{"formula": "corundum (Al₂O₃)", "case": "vanadium-on-Al substitution, charge 0, spin 1, about C3 symmetry, nucleus: Al with 6 O at 1.84 to 1.98 Å, 3.24 Å from the atom with the most spin, mean of 3 alike", "xc": "DD-PBE0 on HSE06 geometries", "²⁷Al CQ [MHz]": 2.39, "net spin within the atom's Voronoi cell [electrons]": 0.002}